With r²SCAN, we obtain for ScHfNb2C4 (R3m) a magnetization M of 0.00 μ_B/atom. With PBE, we obtain for KPt4Sn2 (I4/mcm) a volumetric mass density of 11.84 g/cm^3, a cohesive energy of the solid of 4.55 eV/atom and a DOS(EF) of 0.39 per eV per atom. With r²SCAN, we obtain for Y3Fe2Co7 (R-3m) a volumetric mass density of 7.38 g/cm^3, a decomposition energy (negative if stable) of 41 meV per atom, a cohesive energy of the solid of 4.68 eV/atom and a DOS(EF) of 0.63 per eV per atom. With r²SCAN, we obtain for CsCO2N4 (P-1) a volumetric mass density of 3.16 g/cm^3 and a cohesive energy of the solid of 4.32 eV/atom. Calculations on Li7Pd2As3 (P3m1) with r²SCAN yield a rigidity modulus of 34 GPa and a tensile modulus of 87 GPa. With HSE06, we obtain for Tl2IBr (P4/mmm) a calculated direct gap Eg^dir of 2.47 eV. Calculations on WFeC (Pnma) (spin-restricted) with r²SCAN yield a mean atomic volume of 10.1 A^3/atom. Calculations on Ti5Sn2Si (I4/mcm) with r²SCAN yield a volumetric mass density of 6.02 g/cm^3, a decomposition energy (negative if stable) of -29 meV per atom, a cohesive energy of the solid of 4.88 eV/atom and a DOS(EF) of 0.75 per eV per atom. With HSE06, we obtain for Rb2TiVF6 (C2/m) a formation energy per atom of -3.05 eV/atom. With r²SCAN, we obtain for Zr2Mn2TlAl (Cmcm) a mean atomic volume of 18.6 A^3/atom. With HSE06, we obtain for LaO2 (C2/m) a calculated bandgap of 4.25 eV. Calculations on LaAlCl (P-3m1) with r2SCAN+rVV10 yield a monolayer ionization potential of 4.21 eV, an isolated-layer net areal moment density m/A of 0 μB per nm², a calculated band gap shift of the free-standing single layer relative to the bulk of 0.00 eV and a vacuum level difference across the freestanding monolayer of 0.00 eV.